formula & case & functional & distance between Er and its nearest neighbor Te in the +1 charge state [angstrom] & off-center displacement of Er (charge state +1) [angstrom] \\
\hline
alpha-GeTe & substitutional Er impurity at the Ge site & DD-RSH-CAM & 3.05 & 0.32 \\